Task: estimate the SevenNet-l3i5 (machine-learned potential) result for HfTiO$_{4}$ (hafnium titanate) [#113] (+2.25% [100]/[001] shear strain).
Answer: energy difference ΔE with respect to the unstrained lattice 1.789 meV atom⁻¹ and shear component of the stress tensor 2.179 GPa

Task: estimate the PET-OMat-S (machine-learned potential) result for Ni$_{3}$Cu$_{3}$Sb$_{2}$ [#25].
Answer: K$_{0}$ 133 GPa

Q: What does DFT (PBEsol) give for Ge2HfSnO6 [I4mm] (at 6 GPa)?
A: The average volume per atom is 12.8 Å³/atom.

Task: estimate the rigid-ion Morse (force field) result for MgZn$_{2}$O$_{3}$ [#156].
Answer: elastic stiffness c44 30.41 GPa, Poisson's ratio (Hill) 0.385, longitudinal sound velocity v$_{l}$ (polycrystalline) 6.273 km/s, aggregate shear-wave velocity V$_{S}$ 2.715 km/s and Debye temperature derived from elastic moduli 401.0 K